First-principles data

According to r2SCAN, LaZn4 (I4/mmm) has an interband ε2 at 3 eV of 7.3 and an interband ε2 at 5 eV of 7.9.
According to r2SCAN, PtZn₂ (Cmcm) has a plasma energy of 6.86 eV, a Fermi velocity vF (rms) of 10.7 ×10⁵ m/s, a λ × ρ0 of 11.5 ×10⁻¹⁶ Ω m², a ħω_p,min of 5.57 eV, a highest plasma frequency ωp in any direction of 8.45 eV and a product of resistivity and electron mean free path along the most favourable axis of 7.82 ×10⁻¹⁶ Ω m².
According to r2SCAN+rVV10, C₁₆H₁₄N₄ (P2₁/c) has a convex hull distance ΔE_hull of 264 meV/atom, a cohesive energy per atom of 5.08 eV atom⁻¹ and a density ρ of 1.38 g/cm^3.
According to r2SCAN, Co₆ZnAl₅ (Cmmm) has a V/N of 11.3 A^3/atom.
According to HSE06, BaSnGe (P3m1) has a calculated energy gap of 0.07 eV.
At the r2SCAN with spin–orbit coupling level, KNaCuCl3 (Cmcm) shows a valence-band spin-splitting energy of 0.00 meV, a valence-band spin-splitting coefficient α of 0.00 eV Å, a spin splitting ΔCB of 0.00 meV and a spin-splitting coefficient αCB of 0.00 eV Å.
According to r2SCAN, NiPd₂Au (R3̄m) has a nearest-neighbour bond length d(Ni–Pd) of 2.57 angstrom and a smallest gold–gold separation d_min of 2.78 angstrom.
At the r2SCAN level, Y₃Mg₂C (Cmmm) shows an average partial charge on yttrium by Bader partitioning of 1.28 e and an average partial charge on carbon by Bader partitioning of -2.43 e.
According to r2SCAN, AgGaSiO4 (I-4) has a n(Ag 4d) per atom summed over filled states of 9.9, a band center ε_4d − E_VBM of occupied Ag states of -1.23 eV, a n(Ga 4s) per atom summed over filled states of 0.5, a band center ε_4s − E_VBM of occupied Ga states of -7.38 eV, a n(Ga 4p) per atom summed over filled states of 0.8 and a band center ε_4p − E_VBM of occupied Ga states of -4.83 eV.
At the r2SCAN+rVV10 shifted to the HSE06 gap level, Pb₂Cu₁₀O₄(SeO₃)₄Cl₇ (Cm) shows a static refractive index n(0) of 1.97, an ε∞ of 3.89, a real refractive index (589 nm) of 2.06, a long-wavelength birefringence of 0.086, a Δn(589 nm) of 0.118 and a Vd of 11.
According to r2SCAN+rVV10, K₂YbMgP₂ (P4̄m2) has a V/N of 27.1 A^3/atom.
At the r2SCAN level, SrGeTeO₆ (P3̄1c) shows an abs(CQ) for Ge of 5.51 MHz, a highest nuclear quadrupole resonance frequency of germanium of 0.918 MHz, an electric field gradient (EFG) Vzz at tellurium nuclei of 2.91 ×10²¹ V/m², an EFG asymmetry (Te) of 0.00, an electric field gradient (EFG) Vzz at oxygen nuclei of 10.1 ×10²¹ V/m² and an EFG asymmetry (O) of 0.85.
According to r2SCAN+rVV10, K3Y2PaTe6 (C2/m) has a formation enthalpy of -1.48 eV atom⁻¹.
At the r2SCAN+rVV10 level, ZrTe2 (P63mc) shows a nearest-neighbour bond length d(Zr–Te) of 2.90 angstrom.
At the r2SCAN level, SrPt₂Al₉ (I4₁/amd) shows a formation enthalpy of -0.55 eV atom⁻¹.
At the r2SCAN level, BaRhAl (Pnma) shows an average partial charge on barium by Bader partitioning of 1.13 e, an average partial charge on rhodium by Bader partitioning of -2.41 e and an average partial charge on aluminum by Bader partitioning of 1.29 e.